{"formula": "Mo1 S1 Se1", "case": "2D form, uniaxial strain of +0.8% in the sheet plane, transverse to the shortest primitive vector", "xc": "DFT-LDA", "remark": "doubtful", "electron effective mass [mₑ]": 0.51}